| crystal | space group | case | functional | remark | result |
|---|---|---|---|---|---|
| cubic zirconium mononitride | Fm-3m | Li in an interstitial position (Li_i) | optB86b-vdW on r²SCAN geometries | not checked against measurements | E_sol(Li) vs. bulk Li 4.00 eV |
| BN | F-43m | interstitial N, charge +1, spin 1, about D2d symmetry, nucleus: B with 4 N at 1.55 to 1.56 Å, 6.04 Å from the atom with the most spin, mean of 8 alike | r²SCAN on HSE06 geometries | - | C_Q(¹¹B) 0.06 MHz; local spin population from Voronoi analysis 0.001 electrons |
| α-PbO2-structured TiO2 with 1 Ge replacing Ti for every 16 formula units | - | zero applied stress | HSE06 on r²SCAN+rVV10 geometries | the same calculation in r2SCAN+rVV10 missed its lab check; these methods wrongly put other TiO2 phases below rutile; the α-PbO2-type cell's phonons weren't tested | energy with the rutile phase taken as zero -1.5 meV per formula unit |
| an isolated pair of neutral Ar and Nb atoms | - | lowest electronic state found, relative to the separate atoms | scalar-relativistic CCSD(T) | not checked against measurements | interaction energy ΔE_int at 0.35 Å 3683.5 eV; interaction energy ΔE_int at 0.4 Å 2586.1 eV; interaction energy ΔE_int at 0.45 Å 1839.6 eV; interaction energy ΔE_int at 0.5 Å 1350.3 eV; interaction energy ΔE_int at 0.6 Å 787.2 eV; interaction energy ΔE_int at 0.7 Å 489.4 eV |
| gaseous MoCl2(PMe3) | - | name: dichloro(trimethylphosphine)molybdenum | binary-encounter-Bethe (BEB) theory on Hartree-Fock orbitals with an ωB97M-V threshold | not checked against measurements; Hartree-Fock's electronic state may differ from DFT's | Maxwellian electron-impact ionization rate coefficient at T_e = 2 eV 7.5e-16 m³/s; Maxwellian electron-impact ionization rate coefficient at T_e = 3 eV 5.5e-15 m³/s; Maxwellian electron-impact ionization rate coefficient at T_e = 5 eV 3.4e-14 m³/s; Maxwellian electron-impact ionization rate coefficient at T_e = 10 eV 1.7e-13 m³/s |
| cubic Mo3Al | Pm-3n | randomly distributed Mo vacancies, 6.2 defects per 100 lattice sites, i.e. 8% of the Mo sublattice | DFT-PBEsol | - | electronic density of states at the Fermi energy, N(E_F) 0.54 states/(eV atom) |
| amorphous oxide of Ga and Zn in the atomic ratio 1:5 | - | O atom (neighbours Ga at 1.84 Å (which has 3 O), Zn at 2.00 Å (4 O), Zn at 2.04 Å (4 O), Zn at 2.22 Å (4 O); 2.8 Å from the defect) at an O vacancy (charge +1; the missing O was bonded to 1 Ga and 2 Zn; nearest metals Ga at 1.8 Å, Zn at 1.9 Å, Zn at 2.0 Å, Zn at 3.2 Å and Ga at 3.2 Å) | DFT-r2SCAN | not checked against measurements; a learned potential made the glass; this form is never the stable one in HSE06 | isotropic ¹⁷O hyperfine constant a_iso -50.8 MHz; principal ¹⁷O HFCC (smallest in magnitude) -38.0 MHz; ¹⁷O hyperfine principal value (intermediate in magnitude) -38.2 MHz; oxygen-17 principal hyperfine parameter A of largest magnitude -76.1 MHz |
| otherwise H-covered Ge(110) | - | band of the rock of CH3 bonded to Si (mixed with the wag of SiH2 bonded to C and Ge; 2 modes per cell) at the reacting site after the step SiH3CH3(g) → SiH2CH3* + H* (at two bonded surface atoms (bare Ge and bare Ge)), 1.4 nm² cell | rev-vdW-DF2 | not checked against measurements; the product may have lower forms | I_IR per cell (E ⊥ surface) 94 km/mol |
| gaseous Hf(OiPr)⁺ | - | singlet, cation of: isopropoxohafnium | PBE0-D3(BJ)//ωB97X-D3(BJ) | - | singlet–triplet electronic energy gap (E_T − E_S) 0.36 eV |
| perovskite modification of BaTiO3 | - | (001) film at +2% biaxial strain, space group Amm2 | r²SCAN+rVV10 | not checked against measurements | effective number of neighbours coordinating titanium 4.8; greatest distance of any Ti atom from its ideal site 0.23 angstrom; greatest distance of any O atom from its ideal site 0.05 angstrom |
| gaseous Te(vinyl) | - | name: vinyltellurium | binary-encounter-Bethe (BEB) theory on Hartree-Fock orbitals with an ωB97M-V threshold | not checked against measurements | σ_ion (total, electron impact, 70 eV) 10.0 Å²; σ_ion (total, electron impact, 100 eV) 9.31 Å²; σ_ion (total, electron impact, 200 eV) 6.93 Å²; σ_ion (total, electron impact, 500 eV) 3.88 Å²; σ_ion (total, electron impact, 1000 eV) 2.31 Å² |
| AlN(10-10), with one NH2 on each top Al and one H on each top N | - | band of the C-C stretch of CH3 bonded to C (mixed with the rock of CH3 bonded to C; one mode per cell) at the reacting site after the step N-H* + Hf(NEtMe)4 → N-Hf(NEtMe)3* + HNEtMe, 0.9 nm² cell | r²SCAN+rVV10 | noisy force constants; the product may have lower forms | wave number (harmonic) 1056 cm⁻¹ |
| unmodified copper (111) | - | ordered monolayer of the carboxylic acid C13H26O2 (R-COOH → RCOO* + ½ H2, R = dodecyl), packing density 4.55 molecules/nm², 1 per supercell | BEEF-vdW on rev-vdW-DF2 geometries | not checked against measurements | reaction energy per molecule relative to the uncoated surface and gas-phase molecules (negative = favorable) -1.22 eV; WF of the uncoated surface 4.98 eV |
| splitting of the Ge-Ge bond by HF under aqueous conditions in the GeH(GeH3)2-GeH3 cluster representing germanium | - | direct mechanism with no adduct intermediate, 3 additional explicit waters, etchant concentration 1 mol/L | PBE0-D3(BJ)/SMD//B3LYP-D4 | this method missed its lab check; ωB97M-V's barriers for Ge and SiGe are far above those from measured etch rates | overall free-energy barrier ΔG‡ (25 °C, largest climb from the reactants or any earlier minimum) 169.9 kJ mol⁻¹; log10 of the reaction rate per bond in 1/s from the Eyring equation at 25 °C with 1 M etchant -17.0 |
| adsorbate-free (111) surface of CoSi2 with Si/Co/Si as its top three atomic layers | - | O atom (bonded to O, and to Si and Co of the surface; one of 2 alike) of intact adsorbed O3, adsorbed at an areal density of 0.91/nm² | PBEsol ΔSCF on r²SCAN+rVV10 geometries | not checked against measurements; at best metastable, as a reacted form is lower | ΔBE(O 1s) relative to O-bonded O in O3 gas, after adding the adsorbate-free surface work function Φ -4.64 eV |
| amorphous Hf2Si2O5N2 | - | reaction Si-N + H2O → Si-OH + H-N of one molecule with one Si-N bond, at one 1.78 Å bond picked for a low transition state and for a low product, with the attacked Si bonded to 3 O and 1 N, and the leaving N to 3 Si at angles of 116° and 120° to the bond | rev-vdW-DF2 on r²SCAN+rVV10 geometries | not checked against measurements; a learned potential made the glass; the search is unsure in glasses with a metal | energy of the pre-reaction complex relative to the gas-phase molecule and the bare glass -0.25 eV |
| monoclinic gallium(III) oxide | - | N dopant on an O site next to an O monovacancy (N_O–V_O), charge 0, spin 1/2, on the O site with 3 Ga at a mean 1.91 Å and the O site with 4 Ga at a mean 2.01 Å, about Cs symmetry, nucleus: O with 3 Ga at 1.84 to 1.96 Å, 3.52 Å from the atom with the most spin, mean of 2 alike | DD-PBE0 on HSE06 geometries | this charge is never the stable one | isotropic ¹⁷O HFCC -12.1 MHz; ¹⁷O dipolar hyperfine coupling T (A∥ = a_iso + 2T) -1.81 MHz; ¹⁷O NQCC 5.90 MHz; local spin population from Voronoi analysis 0.015 electrons |
| acid dissociation [Al(C5H7O2)(H2O)4]²⁺ ⇌ [Al(C5H7O2)(OH)(H2O)3]⁺ + H⁺ in water | - | ligand, in any protonation state: acetylacetonate | LC-ωPBE-D3(BJ)/SMD//B3LYP-D4 with no outer waters and a literature proton hydration energy | the same calculation in ωB97M-V/SMD missed its lab check; the method's mean absolute error on like measurements is 4.1 log units | pKa (25 °C) 2.8 |
| the aqueous cleavage of the Si-O bond of Si(OH)3-OB(OH)2 (a cluster model of borosilicate glass) by HF with H3O⁺ | - | 3 further explicit waters, etchant at 1 mol/L, its parts already together, associative path | ωB97M-V/SMD//B3LYP-D4 | this method missed its lab check | overall free-energy barrier ΔG‡ (25 °C, largest climb from the reactants or any earlier minimum) 57.1 kJ mol⁻¹; decadic logarithm of the Eyring–Polanyi rate per bond in s⁻¹ at 25 °C with the pre-formed etchant complex at 1 mol dm⁻³ 2.8 |
| a-InGaZnO (In:Ga:Zn = 1:3:2) | - | O atom (neighbours Ga at 1.98 Å (which has 5 O), Zn at 1.98 Å (4 O), Ga at 2.02 Å (3 O), Zn at 2.05 Å (4 O); 3.27 Å from the defect) at an O vacancy holding one H (charge -1; as H on metal; the missing O was bonded to 1 In, 1 Ga and 2 Zn; nearest metals Zn at 1.4 Å, Ga at 1.6 Å, Zn at 2.3 Å, In at 2.4 Å and Ga at 3.4 Å) | HSE06 ΔSCF on r²SCAN geometries | not checked against measurements; a learned potential made the glass; it may ionize in a larger cell; metals trap two of the electrons, and in HSE06 such forms are almost never as stable as charge +1; without the cell's charged background, about 0.2 eV higher per unit of positive charge | oxygen 1s core-level binding energy minus its mean value in the film without defects 0.08 eV |
| amorphous SiO2 with a methylated surface, used as a model of SiOCH, having 2.8 Si-CH3 and 1.4 OH per square nanometer | - | reaction C5HF6O2* + H2 → Hhfac + H* at a full inhibitor layer of hexafluoroacetylacetone (enol) (bound by Hhfac + OH* → C5HO2F6* + H2O; 0.7 per nm²), 1.45 nm² surface unit cell, gas-phase pressure of 10 Pa | transition-state theory on r²SCAN+rVV10 | this method missed its lab check on layers' densities and losses; one patch of a glass that a learned potential made; the slab may have a lower form | log10(r_net / s⁻¹) per site at 150 °C, competing reactions neglected -19.1; log10(r_net / s⁻¹) per site at 250 °C, competing reactions neglected -15.2; log10(r_net / s⁻¹) per site at 350 °C, competing reactions neglected -12.5; log10(r_net / s⁻¹) per site at 450 °C, competing reactions neglected -10.6 |
| reaction Al(C2H5)(hfac)* → Al(C2H5)* + hfac* on Al-terminated θ-CuAl2(001) | - | hfac: hexafluoroacetylacetonate | RPBE//rev-vdW-DF2 | this method puts whole depositions too far uphill; the surface itself rearranges | reaction energy for separately adsorbed reactants and products 0.43 eV |
| the Σ19 (32-50)[0001] symmetric tilt grain boundary in hcp Ru | - | - | RPBE | not checked against measurements; a lower structure may exist; the work of separation may be too high; may not be converged | W_sep 4.75 J/m² |
| wurtzite GaN alloyed with B at 4.17% of the cation sites | - | (0001) layer biaxially strained by -2%, one Ga46B2N48 quasirandom cell, no configurational averaging | DFT-r2SCAN | the same calculation in r2SCAN+rVV10 missed its lab check | ε_∞,⊥ 5.22; ε_∞ parallel to c 5.57 |